Computed values

Task: estimate the PBEsol result for monolayer MoSe2 with an adsorbed Al_6 cluster (lowest-energy structure found, unreacted with the surface) (remark: the same calculation in r2SCAN+rVV10 missed its lab check).
Answer: Eb = [n E_adatom/slab − E_cluster/slab − (n − 1) E_slab]/n 0.98 eV, detachment energy of one atom to an isolated adatom 1.96 eV, formation energy per atom with respect to bulk metal 1.28 eV, energy released per atom on forming the adsorbed cluster from free gas-phase atoms (positive if exothermic) 2.52 eV, energy required to break up into separate 4- and 2-atom clusters on the surface 2.54 eV and energy required to break up into separate 3- and 3-atom clusters on the surface 3.44 eV

Q: What does HSE06+D3(BJ)//r2SCAN+rVV10 give for Nb4 cluster adsorbed on clean alpha-Al2O3(0001) (lowest-energy structure found, unreacted with the surface) (remark: the same calculation in r2SCAN+rVV10 missed its lab check; the flat form isn't level)?
A: The Eb = [n E_adatom/slab − E_cluster/slab − (n − 1) E_slab]/n is 1.48 eV, the energy released per atom on forming the adsorbed cluster from free gas-phase atoms (positive if exothermic) is 4.69 eV and the energy required to break up into separate 2- and 2-atom clusters on the surface is 3.26 eV.

Q: What does rev-vdW-DF2 give for a 5-atom Co cluster on the bare m-WO3(001) surface (lowest-energy structure found, unreacted with the surface) (remark: the same calculation in r2SCAN+rVV10 missed its lab check; may include a change of the surface itself; an atom lies within the surface; includes the cost of raising sunken adatoms to the surface)?
A: The Eb = [n E_adatom/slab − E_cluster/slab − (n − 1) E_slab]/n is 0.12 eV and the detachment energy of one atom to an isolated adatom is 0.31 eV.

Q: What does PBEsol give for Zn5 supported on trimethylsilylated α-cristobalite SiO2(101) with OSiMe3 and OH surface densities of 2.4 and 2.4 nm⁻², respectively (lowest-energy structure found, unreacted with the surface) (remark: the same calculation in r2SCAN+rVV10 missed its lab check; an atom lies within the surface; includes the cost of raising sunken adatoms to the surface)?
A: The Eb = [n E_adatom/slab − E_cluster/slab − (n − 1) E_slab]/n is 0.36 eV and the detachment energy of one atom to an isolated adatom is 0.38 eV.

Task: estimate the r2SCAN+rVV10 result for a 5-atom Bi cluster on bare CoSi2(111), ending in a Si-Co-Si trilayer (lowest-energy structure found, unreacted with the surface) (remark: this method missed its lab check; a larger cell may hold a lower, longer shape).
Answer: Eb = [n E_adatom/slab − E_cluster/slab − (n − 1) E_slab]/n -0.45 eV, detachment energy of one atom to an isolated adatom -0.91 eV, energy released per atom on forming the adsorbed cluster from free gas-phase atoms (positive if exothermic) 3.35 eV and energy required to break up into separate 3- and 2-atom clusters on the surface -0.82 eV

Q: What does r2SCAN+rVV10 give for Mg_3 adsorbed on pristine β-Si3N4(0001) (lowest-energy structure found, unreacted with the surface) (remark: this method missed its lab check; the intact adatom is only metastable; the surface is metastable, as it has a lower form)?
A: The Eb = [n E_adatom/slab − E_cluster/slab − (n − 1) E_slab]/n is -0.18 eV and the detachment energy of one atom to an isolated adatom is -0.31 eV.

Q: What does PBEsol give for a 6-atom Al cluster on hydroxylated monoclinic HfO2(-111), with 2.3 terminal OH and 2.3 bridging OH per nm² (lowest-energy structure found, unreacted with the surface) (remark: the same calculation in r2SCAN+rVV10 missed its lab check; rests on an intact structure that is metastable against reacting with the surface)?
A: The Eb = [n E_adatom/slab − E_cluster/slab − (n − 1) E_slab]/n is 0.55 eV, the detachment energy of one atom to an isolated adatom is 0.97 eV, the formation energy per atom with respect to bulk metal is 0.95 eV, the energy released per atom on forming the adsorbed cluster from free gas-phase atoms (positive if exothermic) is 2.86 eV, the energy required to break up into separate 4- and 2-atom clusters on the surface is 1.44 eV and the energy required to break up into separate 3- and 3-atom clusters on the surface is 1.72 eV.

Task: estimate the HSE06+D3(BJ)//r2SCAN+rVV10 result for a 4-atom Sb cluster on monolayer 1T-SnS2 (lowest form found, unreacted with the surface) (remark: the same calculation in r2SCAN+rVV10 missed its lab check).
Answer: Eb = [n E_adatom/slab − E_cluster/slab − (n − 1) E_slab]/n 1.66 eV, energy released per atom on forming the adsorbed cluster from free gas-phase atoms (positive if exothermic) 2.50 eV and energy required to break up into separate 2- and 2-atom clusters on the surface 3.39 eV